Calculations on Sr2ZrSnO6 in I4/m with DFT (PBE) yield an a-axis length of 5.784 angstrom, a lattice constant c of 8.330 angstrom, a D_calc of 5.734 g/cm3 and an avg. NN distance rNN of 2.192 angstrom.

Calculations on a two-dimensional (2D) nanosheet of Bi₂Te₂Se (biaxial in-plane strain ε = -0.75%) with HSE06@PBE yield a calculated Eg (direct) of 1.678 eV.

Calculations on YSc2AlN4 in P4/mmm with MACE-MPA-0 (machine-learned potential) yield a mean atomic volume of 11.9 Å^3/atom.

Calculations on trichromium silicide in Pm3̄n (biaxial ε∥ = -2%, (110) plane) with DFT (PBEsol) yield a D(E) averaged from about 0.2 eV below to about 0.2 eV above EF of 0.663 states/eV per atom, a total energy per atom referenced to zero strain of 15.96 meV/atom and an average in-plane stress (tensile positive) of -11.64 GPa.

With DFT-LDA, we obtain for Ba₂TiSnO₆ in Fm3̄m a bulk elastic modulus of 178 GPa.

With DFT (PBE), we obtain for HfGe in Fm3̄m a c44 of 25.05 GPa, an isotropic Poisson ratio (VRH) of 0.313, a polycrystalline longitudinal sound velocity of 4.168 km/s, a shear sound speed (polycrystalline) of 2.175 km/s and a θD from the mean sound velocity of 266.3 K.

With DFT (PBEsol), we obtain for a two-dimensional (2D) nanosheet of FeClI a D(E) averaged from about 0.2 eV below to about 0.2 eV above EF of 0.904 states/eV per atom, a spin polarisation near the Fermi level of -91.20 % and a maximum site-projected spin moment of 3.410 μB.

With optB88-vdW, we obtain for α-vanadium pentoxide a calculated electronic band gap of 1.73 eV. In experiments on it, the band gap is 2.1 eV.